D019 CdMg3, geometry optimized at the r²SCAN level by HSE06 → average Fermi velocity 11.2 ×10⁵ m/s
gas-phase ion-pair formation e⁻ + SiF(NMe2) → Si(NMe2)⁺ + F⁻ + e⁻ by CCSD(T)//ωB97X-D3(BJ) (remark: not checked against measurements) → reaction threshold energy from thermochemistry at 0 K 9.38 eV
Rh5Si3 (space group Pbam, #55), relaxed using the r2SCAN functional, c the shortest axis and b the longest by r2SCAN → G/A (ballistic) across (111) 0.428 ×10¹⁵ S/m²
bare monoclinic HfO2(001), ordered monolayer of the amine C10H6F17N (R-NH2 → RNH2*, R = 1H,1H,2H,2H-perfluorodecyl), 3.79 molecules per nm², 1 per cell by rev-vdW-DF2 (remark: this kind of calculation missed its lab check) → z_max(molecules) − z_max(uncoated surface), excluding H atoms 14.2 Å